Relaxed structures from a DFT study of the aqueous cleavage of the Ga-N bond of Ga(OH)2(H2O)-NHGa(OH)2(H2O) (a cluster model of GaN) by NH3; 3 further explicit waters

They can include metastable forms and fragments. Learned potentials proposed many of the starting structures.

An intermediate (2 Ga, 18 H, 2 N and 9 O atoms, singlet), relaxed in B3LYP-D4 in a continuum of water:
31
pbc="F F F"
O -0.619 -1.816 -1.299
Ga -1.343 -1.126 0.277
O -3.075 -0.568 -0.092
O -1.218 -2.318 1.705
N -0.199 0.391 0.771
Ga 0.655 1.442 -0.692
O -0.205 1.491 -2.353
O 2.314 2.213 -0.349
O 1.615 -0.39 -1.304
N -0.321 3.223 -0.17
O 3.008 -1.259 0.831
O 1.345 -2.998 2.086
O -2.908 1.527 -1.892
H -0.606 -2.784 -1.304
H 2.172 -0.732 -0.551
H -1.789 -3.092 1.591
H 3.132 -0.495 1.414
H -0.733 1.011 1.387
H 0.033 0.736 -2.908
H 3.039 1.608 -0.561
H 0.379 -2.767 1.975
H 0.876 -1.056 -1.407
H -0.04 3.985 -0.792
H -0.116 3.527 0.786
H -1.338 3.134 -0.25
H -3.016 0.797 -1.237
H 2.398 -1.867 1.327
H 1.488 -3.043 3.043
H -3.546 -0.309 0.715
H 0.559 0.019 1.353
H -1.941 1.517 -2.098
